Computed values

mBEEF predicts that rhombohedral Co$_2$Mg$_4$NiZn (R$\bar{3}$m, #166) has a magnetic moment of 0.38 μB per atom.